Simulation summary

crystal, space group, functional, remark, "E_mix (ref. InAlBP3 and GaAlBP3, both Cm) [meV atom⁻¹]"
Al2GaInB2P6, P1, HSE06 hybrid DFT, doubtful: it includes the strain energy of another functional's geometry, 7.558